Crystal & Symmetry & Functional & Volume [Å³ per atom] \\
\hline
double perovskite Sr$_2$MgWO$_6$ & I4/m & DFT-r2SCAN & 12.4 \\